[TASK] Li2NbVS4 (P-6m2) (remark: doubtful: the result may have an error that comes from the set-up or the analysis): mean electron effective mass = 0.81 electron masses
[DFT (LDA)] Hf2KLaO6 (P4/mmm): mean electron effective mass = 1.00 electron masses
[rVV10] C8H4N2S2 (P2_1/c), at 3 GPa: mean electron effective mass = 3.69 electron masses
[HLE16] Ca2Al2S5 (P-3m1): mean electron effective mass = 0.40 electron masses
[DFT-PBEsol] orthorhombic BaSi2, +3.6% biaxial strain parallel to (100), zero out-of-plane strain: mean electron effective mass = 0.37 electron masses
[DFT-HSE06] CuF6Rb (R-3m), at the lattice parameters of RbAgF6: mean electron effective mass = 3.86 electron masses
[DFT-PBEsol] Nb6O16Pb (Amm2): mean electron effective mass = 0.54 electron masses
[DFT-HSE06] Cu2NbO6V (R3), [0001] axis strained uniaxially by -3% (remark: doubtful): mean electron effective mass = 2.84 electron masses
[mBEEF] wurtzite CdS (P63mc), +1% uniaxial strain along [1-100]: mean electron effective mass = 0.18 electron masses [observed: unstrained CdS (P63mc): electron mass 0.2 m_e (300 K)]
[DFT-PBEsol] rock-salt OSr (Fm-3m), +3% biaxial strain parallel to (110), zero out-of-plane strain (remark: doubtful): mean electron effective mass = 0.52 electron masses [observed: unstrained OSr (Fm-3m): electron mass 0.77 m_e (polaron, Hall mobility)]
[r²SCAN+D3(BJ)-ATM] CCl3F3Ge (C2/m) (remark: doubtful): mean electron effective mass = 2.39 electron masses
[DFT-r2SCAN] HS2V (R3m): mean electron effective mass = 0.93 electron masses